β-Si3N4, Pt replacing Si, charge -3, spin 1/2, about C1 symmetry, nucleus: N with 3 Si at 1.72 to 1.77 Å, 4.77 Å from the atom with the most spin by DFT-HSE06 => nitrogen-14 hyperfine interaction tensor eigenvalue closest to zero 4.20 MHz, principal component of A(¹⁴N) with the second-largest magnitude 4.27 MHz, A(¹⁴N) principal value (largest in magnitude) 6.17 MHz, core-polarization correction to the ¹⁴N Fermi-contact hyperfine coupling -0.51 MHz